Sn substituting for Ir at the Σ5 (310)[001] symmetric tilt grain boundary in IrAl with the CsCl structure (A = 0.85 nm² per solute) was studied in RPBE (remark: not checked against measurements), where its Rice-Wang change in the work of separation per solute atom (negative if embrittling) (solute at its most stable site on either fracture surface) equals -2.45 eV.
Within rev-vdW-DF2 with HSE06 band edges, Pd on Ti's site in tetragonal PbTiO3 (space group P4mm) (with the pure elements as reservoirs) (remark: not checked against measurements) is found to have a formation energy with Fermi level in mid gap of 8.63 eV and a most stable charge with Fermi level in mid gap of -2 e.